Task: estimate the r2SCAN result for Zr2MoPt intermetallic (P4/mmm, tetragonal).
Answer: nearest neighbours (Zr–Mo) 2.86 Å and nearest neighbours (Zr–Pt) 2.91 Å

Task: estimate the r2SCAN result for SrSi7N10 (Pc, monoclinic).
Answer: electrons per atom (filled shells, Si 3p) 1.1, band centre from the valence band top (filled shells, Si 3p) -4.99 eV, electrons per atom (filled shells, N 2p) 4.6 and band centre from the valence band top (filled shells, N 2p) -3.52 eV